Computed values

an As dangling bond (backed by one As, one Ga and one In) with added SH near the interface of Al2O3 on As-terminated In0.5Ga0.5As(001), 1.3 Å into the In0.5Ga0.5As from interface 2, the lower As-terminated (001) face of In0.5Ga0.5As against Al2O3 by HISS (remark: one site in one model; a metastable level in HSE06; a lower structure may be missing; the passivant also bonds to other atoms; the passivant doesn't stay bonded at the defect; the defect moves or rebonds away from this site; a nearby site is lower; a lower state of another sort isn't counted; its depth differs with its charge; the same calculation in HSE06 missed its lab check) => thermodynamic charge transition level ε(0/-1) referenced to the In0.5Ga0.5As valence band maximum 0.76 eV
lone Mg adatom at a square-microfaceted A step on Ag(111) by r2SCAN+rVV10 (remark: this method missed its lab check on barriers) => Ea for hopping on the upper terrace 0.043 eV, hopping activation energy along the base of the step 0.228 eV, Ea for step descent by hopping (initial state at the upper step edge) 0.332 eV, Ehrlich–Schwoebel barrier for hopping (step-descent saddle energy minus terrace saddle energy) 0.320 eV, step-descent barrier by exchange, from the upper step edge 0.285 eV, Ehrlich–Schwoebel barrier for exchange (step-descent saddle energy minus terrace saddle energy) 0.273 eV
cassiterite (tin(IV) oxide), lithium interstitial defect, q = +1, defect density 1×10²⁰ cm⁻³, without phonon-carrier scattering, orientational average by r2SCAN + T-matrix and Boltzmann transport (remark: this method missed its lab check on dopants that give free carriers; the defect's scattering is probably a little low) => LTC at 300 K with the defect modelled as massless and altering only the interatomic force constants 40.2 W m⁻¹ K⁻¹
indium gallium oxide (amorphous, 1 In per 2 Ga), Ga atom (bonded to 4 O; 3.50 Å from the defect) at an O vacancy holding one H (charge +1; as H on metal; the missing O was bonded to 2 In and 1 Ga; nearest metals Ga at 1.9 Å, In at 2.7 Å, Ga at 3.0 Å, Ga at 3.2 Å and In at 3.2 Å) by HSE06 on r2SCAN geometries (remark: such values missed their lab check; a learned potential made the glass) => ⁷¹Ga C_Q 16.1 MHz
GaF3(01-12) at its sixfold site, reaction Ga(Me2amd)2* + F* → Ga vacancy + GaF(Me2amd)2(g) (Me2amd = N,N'-dimethylacetamidinate) at a top Ga atom (originally bonded to 6 F), 2.01 nm² cell by HSE06-D3(BJ)//r2SCAN+rVV10 (remark: not checked against measurements; a state may be metastable) => desorption energy of the etching product 4.54 eV
short-circuited SrVO3(001)/HfO2(001)/SrVO3(001) capacitor with a polar Pca2_1 film and VO2-terminated electrodes, 8 cation monolayers, strained cubic perovskite SrVO3 fitted to the film, sharp single-domain model, polarization zero in cubic fluorite by r2SCAN+rVV10 (remark: the same calculation in HSE06 missed its lab check; the electrode is strained by up to 7.2%; an electrode reconstructed; sensitive to spin) => Φn (P pointing away from the interface) 2.39 eV, φBn at the interface where P points from the film into the electrode 3.25 eV, hole barrier height for polarization directed away from the interface 2.61 eV, depth of the valence-band maximum below the electrode Fermi level (P toward the interface) 1.75 eV
(0001)-oriented elemental silicon surface in P63/mmc, #194, hexagonal-diamond structure, 19.0 Å slab, relaxed in the 1×1 cell, cut between atomic planes 2.37 Å apart, for the outermost Si atom by DFT-r2SCAN (remark: may depend on the slab's thickness) => outward displacement from the ideal bulk position -0.06 Å, in-plane shift Δr∥ from the bulk lattice site 0.00 Å, Bader effective charge Q -0.13 e, nearest-neighbor Si-Si distance 2.322 Å, on-site magnetic moment m 0.26 μ_B
α-cristobalite SiO2(101) with a single-silanol density of 4.9 nm⁻², band of the O-H stretch of OH bonded to B and Hf (mixed with the O-H stretch of weakly hydrogen-bonded OH bonded to Si; one mode per cell) at the reacting site after the step B-O-H* + HfCl4 → B-O-HfCl3* + HCl (earlier: BCl3 binds at O-H and loses Cl as HCl, then H2O replaces the grafted group's Cl with OH, releasing HCl (twice)), supercell cross-section 1.6 nm² by DFT-PBEsol (remark: not checked against measurements; the product may have lower forms; rough, from few k-points) => IR band intensity per simulation cell (sum over both field directions parallel to the surface) 190 km/mol
Rh solute at the Σ3 (111)[1-10] STGB in fcc Cu, solute on a boundary-plane Cu site, areal density one per 0.66 nm² by DFT-r2SCAN (remark: this method missed its lab check) => energy of the segregated solute minus that of the solute on a substitutional site in bulk Cu 0.04 eV
iPrOH adsorbed on fluorinated monoclinic HfO2(001), with 7.6 bridging F per nm², coverage 0.95 × 10¹⁴ cm⁻², molecular state by RPBE-D3//r2SCAN+rVV10 (remark: not checked against measurements; one of several forms of this termination; the surface is metastable, as it has a lower form) => ΔE_ads (negative means binding) -1.33 eV
oxygen interstitial at the coincident-site interface joining the tetragonal polymorph of MoSi2(110) to the N-terminated TiN(111) face, Γ = 1/0.71 atoms/nm², 4:9 interface supercell, twisted by 0.1°, TiN lattice strained 0.9% and 0.6% by DFT-r2SCAN (remark: this method missed its lab check; an idealized interface, with no sites tried inside the TiN; the fracture surfaces are metastable) => Rice-Wang change in work of separation per solute atom, solute on the MoSi2 fracture surface (negative if embrittling) -2.04 eV, change in Griffith work of interfacial separation due to the solute, per unit area, solute on the MoSi2 free surface after cleavage -0.46 J/m2
surface reaction HCOOH* → HCOO* + H* over Ru(0001) at a chd coverage of 1.3 per nm², 1.59 nm² cell, chd: 1,3-cyclohexadiene by RPBE//rev-vdW-DF2 (remark: the search may have missed a lower arrangement of the layer; the clean surface's cell may differ in width) => change in transition-state energy from the clean surface, with both energies relative to the gas 0.03 eV
4H-SiC(0001) with one OH on every top-layer Si atom, ordered monolayer of the aminosilane C10H17NSi (O-H* + R-SiMe2(NMe2) → O-SiMe2R* + HNMe2, R = phenyl), 1-molecule cell, 2.44 molecules/nm² by optB88-vdW on rev-vdW-DF2 geometries (remark: this kind of calculation missed its lab check; on the hexagonally stacked one of this polytype's two terraces; such changes were mostly too negative; the uncoated slab has two close forms, which differ in work function) => work function change upon coating (vacuum level shift, no band bending) -0.18 eV
gallium zinc oxide (amorphous, 5 Ga per 1 Zn), O atom (bonded to 3 Ga at 1.81 to 2.00 Å), defect-free, melt-quenched sample 8 by HSE06 on r2SCAN geometries (remark: such values missed their lab check; a learned potential made the glass) => C_Q (e²qQ/h) of ¹⁷O 5.24 MHz
one Sr atom on free-standing monolayer 1H-MoTe2 with one Mo vacancy, where it lands, in a periodic sheet of 62 atoms by r2SCAN+rVV10 (remark: the spin state depends on the k-mesh) => absolute HOMO level on the vacuum scale, atom side -3.72 eV, absolute LUMO level on the vacuum scale, atom side -3.43 eV
near-interfacial V_O defect with one S atom added, a-HfO2 on a-InGaZnO4, z = 5.7 Å into amorphous HfO2, with z = 0 at interface 1 by TASK (remark: one site in one model; one charge is only metastable; the passivant doesn't stay bonded at the defect; includes a wider rearrangement of the stack; an unsure charge correction; its depth differs with its charge; the same calculation in HSE06 missed its lab check) => thermodynamic charge-state transition energy (+6/+5) measured from the valence band top of amorphous InGaZnO4 2.91 eV
defect complex of N_O and F near the interface of amorphous HfO2 on amorphous In2O3, z = 5.5 Å into amorphous In2O3, with z = 0 at interface 1 by TASK (remark: one site in one model; one charge is only metastable; the glass itself may hold the carrier; includes a wider rearrangement of the stack; an unsure charge correction; its depth differs with its charge; the same calculation in HSE06 missed its lab check) => thermodynamic charge-state transition energy (+6/+5) measured from the valence band top of amorphous In2O3 2.71 eV, thermodynamic charge-state transition energy (+5/+4) measured from the valence band top of amorphous In2O3 -0.77 eV
copper dialuminide in I4/mcm, #140, free-standing 0.8 nm thick (100) film, ordered chlorine adsorption at 3.5 atoms/nm² on the upper face of a slab of 8 atomic planes, each side ending in Al initially 1.09 Å from the Al plane beneath by DFT-r2SCAN (remark: not checked against measurements) => surface binding energy per adsorbed Cl atom with respect to ½ Cl2 (negative if favourable, not ZPE-corrected) -2.52 eV
thermal ALD TiSi2 (substrate: C49-TiSi2(021) with a < c < b, termination: Si, pulse order: TiF4, SiH3CH3), doses: 10 Pa for 2 s then 100 Pa for 10 s, with 5 s purges by a mean-field microkinetic model on rev-vdW-DF2 (worse than guessing on published processes) (remark: this model missed its lab check; some by-products' volatility is assumed; saturation is unsure, as dense layers rebuild the surface; no growth of TiSi2, with solid SiC favoured; that may be false, as this functional puts deposition too far uphill) => net number of Si atoms deposited per unit area per cycle at 100 °C 0.00 atoms/nm², net number of Ti atoms deposited per unit area per cycle at 100 °C 0.00 atoms/nm²
orthorhombic Pca2₁ Hf0.5Zr0.5O2, epitaxially strained to the (011) plane of the polar phase at +2% biaxial strain, in its own lowest-energy orientation, single Hf16Zr16O64 SQS by HSE06 on r2SCAN+rVV10 geometries (remark: not checked against measurements) => highest occupied energy level vs. that of the ferroelectric Pca2_1 film, aligned on the anions 0.00 eV, anion-aligned conduction band edge, with the polar Pca21 film's conduction band edge as zero 0.00 eV
Cl atom loss from gaseous AsCl2(NiPr2) to form AsCl(NiPr2) by r2SCAN-D4//ωB97X-D3(BJ) (remark: not checked against measurements) => bond dissociation energy D_0 3.31 eV
clean TiN(100) slab, surface Ti atom (bonded to 5 N, and to Si of the adsorbate; level with the adsorbate-free surface's top heavy atom) beside the adsorbed product of the step SiH(NMe2)3 → SiH(NMe2)2* + NMe2*, adsorption density 0.86 nm⁻² by PBEsol ΔSCF on r2SCAN+rVV10 geometries (remark: its lab check passed, but had no case like this; the program warned about the relaxation's electronic state; the product may have lower forms) => ΔEB(Ti 2p3/2) relative to the substrate line -0.04 eV
amorphous CaMgSi2O6, reaction Si-O + NH3 → Si-NH2 + H-O of one molecule with one Si-O bond, at one 1.6 Å bond picked as typical, with the attacked Si bonded to 4 O, and the leaving O to 1 Si, 1 Mg and 1 Ca at angles of 118° and 144° to the bond by r2SCAN on r2SCAN+rVV10 geometries (remark: barely checked against measurements; a learned potential made the glass; other bonds change too; probably about 0.2 eV too low, to judge by coupled cluster on molecules; the search is unsure in glasses with a metal; leaves out any barrier to the bond's final parting) => transition state energy ETS (referenced to the free gas and pristine glass) 2.30 eV
MoCl4 adsorbed on Mo/Si-terminated tetragonal MoSi2(110) by optB88-vdW//rev-vdW-DF2 (remark: the same calculation in rev-vdW-DF2 missed its lab check on binding energies) => harmonic ΔG_ads at 200 °C, 10 Pa -3.51 eV, harmonic ΔG_ads at 300 °C, 10 Pa -3.22 eV, harmonic ΔG_ads at 400 °C, 10 Pa -2.92 eV